DFT results

sodium metagallate (P3m1) was studied in PBE+D3 (remark: doubtful: it includes the strain energy of another functional's geometry), where its ΔH_f equals -1.66 eV per atom. VPtTe4 (P2/m) was studied in GGA-PBEsol, where its ΔH_f equals -0.29 eV per atom.